Simulation summary

Ga2InScO6 (space group Cm, #8), neutral vacancy on the Ga sublattice (4-fold site), supercell size: 30 atoms, reference: pure elements
functional: HSE06 hybrid DFT
defect formation enthalpy ΔH_f: 9.39 eV

rock-salt plutonium monoselenide, W on the Pu site, 1 in every 16 substituted
functional: DFT (PBEsol)
lattice constant a: 5.721 Å
mean dopant–neighbour distance over the 6 closest atoms: 2.723 Å
lattice volume change on a per-atom basis: -2.485 %